Formula; Case; Method; Remark; Result
rutile GeO2, clean (110) surface; ordered monolayer of the phosphonic acid C4H11O3P (R-PO(OH)2 → RPO3H* + H*, R = butyl, H* on a surface anion), 3.74 molecules per nm², 2 per cell; optB88-vdW on rev-vdW-DF2 geometries; "not checked against measurements; sensitive to the slab's thickness; a proton has passed between the heads, so the equation gives their average form"; ΔE_rxn per molecule (vs uncoated surface + gas, negative if favourable) -3.03 eV
Si0.5Ge0.5(100)-2×1 with 1 ML of H (one on every dimer atom); "C atom (in C9H21O3Ti; bonded to 3 H and C; one of 6 alike) of the adsorbed product of the step Si-H* + Ti(OiPr)4 → Si-Ti(OiPr)3* + iPrOH, coverage 0.82 per nm²"; PBEsol ΔSCF on r²SCAN+rVV10 geometries; "not checked against measurements; one random arrangement of the alloy; the product may have lower forms"; core-level C 1s binding-energy shift (relative to C bonded to 3 H and C in gaseous Ti(OiPr)4) -0.32 eV